Calculated properties

When the LaCN2F (100) surface (space group Cmcm) (5.8 Å film) is calculated with DFT (LDA), the ionization potential (IP) is 5.0 eV.

When the (001) surface of AmI2 (space group P21/c) (11.4 Å film) is calculated with DFT-PBEsol, the ionization potential (IP) is 3.5 eV.

When the SrAs (100) surface (space group Immm) (9.1 Å film) is calculated with hybrid DFT (HSE06), the ionization potential (IP) is 3.0 eV.

We ran hybrid DFT (HSE06) on a sheet of BiSb3S3Te3 (remark: doubtful) and found that its ionization potential (IP) is 5.4 eV.

When a (11-20) film of CdInPSe (about 8 Å thick (on the ordered crystal's own axes)) is calculated with HISS, the ionization potential (IP) is 6.3 eV.

When Sb at the Se position in a sheet of Ga4TeSeS2 (1 in 4) is calculated with HSEsol (remark: doubtful), the ionization potential (IP) is 5.9 eV.

We ran SOGGA on Se substituting for Te (site 2 of 3) in a sheet of Mo2STe3 (1 in 18) (remark: doubtful) and found that its ionization potential (IP) is 5.2 eV.

When a (001) film of CeSbTe (about 9 Å thick, with S for the outermost Te) is calculated with hybrid DFT (HSE06), the ionization potential (IP) is 4.9 eV.

When the ZnTe (010) surface (space group Pmmn) (13.2 Å film) is calculated with HSEsol, the ionization potential (IP) is 5.6 eV. Measurements on ZnTe (F-43m) find an ionisation energy of 5.79 eV.

We ran hybrid DFT (HSE06) on the RbK2H2F (110) surface (space group I4/mmm) (5.6 Å film) and found that its ionization potential (IP) is 4.2 eV.

When a sheet of HfSnS4 (space group C2/c) (2 layers) is calculated with WC, the ionization potential (IP) is 6.7 eV.

When the In4GaAsSb4 (11-20) surface (space group R3m) (9.0 Å film) is calculated with DFT-PBEsol, the ionization potential (IP) is 4.6 eV.

When the PbSnSSe (010) surface (space group Cm) (18.8 Å film) is calculated with DFT-PBEsol, the ionization potential (IP) is 4.3 eV.

We ran DFT (r2SCAN) on the K2HgGeSe4 (100) surface (space group I-42m) (7.9 Å film) and found that its ionization potential (IP) is 5.8 eV.

We ran PBEsol+D3(BJ) on the LiBeN (001) surface (space group P21/c) (7.1 Å film) and found that its ionization potential (IP) is 5.0 eV.

When the In2AlSb3 (010) surface (space group Imm2) (13.6 Å film) is calculated with DFT (r2SCAN), the ionization potential (IP) is 4.8 eV.

When the Cs2TeCl4Br2 (100) surface (space group I4/mmm) (3.8 Å film) is calculated with DFT (LDA), the ionization potential (IP) is 6.4 eV.

We ran DFT-PBEsol on the Cu2InGaSe2Te2 (100) surface (space group C2) (14.7 Å film) and found that its ionization potential (IP) is 4.7 eV.

When the Sr2CoTcO6 (100) surface (space group I4/m) (8.2 Å film) is calculated with hybrid DFT (HSE06) (remark: not the ground state), the ionization potential (IP) is 5.4 eV.

When the GaAl4N5 (100) surface (space group I-4) (10.4 Å film) is calculated with rev-vdW-DF2, the ionization potential (IP) is 5.9 eV.

When the Ga2AlBAs4 (11-20) surface (space group R3m) (3.9 Å film) is calculated with sX-LDA, the ionization potential (IP) is 5.9 eV.

When a sheet of Hf3TiSe8 (space group R-3m) (2 layers) is calculated with r2SCAN+D3(BJ), the ionization potential (IP) is 5.7 eV.

When the (010) surface of AgBi2S3F (space group P21/m) (7.9 Å film) is calculated with DFT (r2SCAN), the ionization potential (IP) is 5.4 eV.

When the (100) surface of InGaWO6 (space group P-421m) (9.4 Å film) is calculated with hybrid DFT (HSE06), the ionization potential (IP) is 8.6 eV.

We ran HSE12 on a sheet of AcPtI and found that its ionization potential (IP) is 5.0 eV.

When the (100) surface of Si2GeSn (space group Ama2) (12.1 Å film, hydrogen-capped) is calculated with TPSS, the ionization potential (IP) is 4.4 eV.

We ran DFT (r2SCAN) on the anticotunnite Li2O (010) surface (4.6 Å film) and found that its ionization potential (IP) is 4.0 eV.

We ran r2SCAN+D3(BJ) on the RhAsS (001) surface (space group P213) (5.8 Å film) and found that its ionization potential (IP) is 5.2 eV.

When the (110) surface of RbAlS2 (space group Ama2) (5.2 Å film) is calculated with N12, the ionization potential (IP) is 4.9 eV.

When the TlCrOsO6 (11-20) surface (space group P312) (5.1 Å film) is calculated with EV93, the ionization potential (IP) is 5.7 eV.

When a sheet of Hf3S2SeTe3 (space group R3) (2 layers) is calculated with HSE06+D3(BJ) (remark: doubtful: this k-mesh is coarse for a metal), the ionization potential (IP) is 5.0 eV.

We ran DFT-PBEsol on the SnGe (10-10) surface (space group P63mc) (15.0 Å film, hydrogen-capped) and found that its ionization potential (IP) is 4.4 eV.